DFT results

According to B2GP-PLYP-D3(BJ)//ωB97X-D3(BJ), neutral loss of CO on electron ionization of gaseous MoBr(CO)4 (products: MoBr(CO)3⁺ + CO + 2 e⁻) (remark: not checked against measurements) has a thermochemical threshold E$_{th}$(0 K) of 9.57 eV. According to CCSD(T)//ωB97X-D3(BJ), the gas-phase dissociative electron attachment e⁻ + SiMeI → SiI + CH3⁻ (remark: not checked against measurements) has a thermochemical threshold E$_{th}$(0 K) of 2.94 eV. According to B2GP-PLYP-D3(BJ)//ωB97X-D3(BJ), the gas-phase dissociative electron attachment e⁻ + GaH2(OiPr) → GaH2⁻ + OiPr (remark: not checked against measurements) has a thermochemical threshold E$_{th}$(0 K) of 3.11 eV. According to CCSD(T)//ωB97X-D3(BJ), neutral loss of PH3 on electron ionization of gaseous AlCl3(PH3) (products: AlCl3⁺ + PH3 + 2 e⁻) (remark: not checked against measurements) has a thermochemical threshold E$_{th}$(0 K) of 12.30 eV. According to B2GP-PLYP-D3(BJ)//ωB97X-D3(BJ), the gas-phase reaction e + NbFCl$_{4}$ → NbFCl$_{3}$ + Cl⁺ + 2e (remark: not checked against measurements) has a thermochemical threshold E$_{th}$(0 K) of 16.05 eV. At the r²SCAN-D4//ωB97X-D3(BJ) level, the ionizing electron–SiCl$_{3}$(OH) collision producing SiCl$_{3}$ + OH⁺ + 2e in the gas phase (remark: not checked against measurements) shows a thermochemical threshold E$_{th}$(0 K) of 18.26 eV. According to B2GP-PLYP-D3(BJ)//ωB97X-D3(BJ), the gas-phase ion-pair formation e⁻ + GaCl3(SMe2) → GaCl2(SMe2)⁺ + Cl⁻ + e⁻ (remark: not checked against measurements) has a thermochemical threshold E$_{th}$(0 K) of 7.32 eV. According to r²SCAN-D4//ωB97X-D3(BJ), the gas-phase ion-pair formation e⁻ + RuCl3Br → RuCl3⁺ + Br⁻ + e⁻ (remark: not checked against measurements; a ground state's spin is unsure) has a thermochemical threshold E$_{th}$(0 K) of 8.08 eV.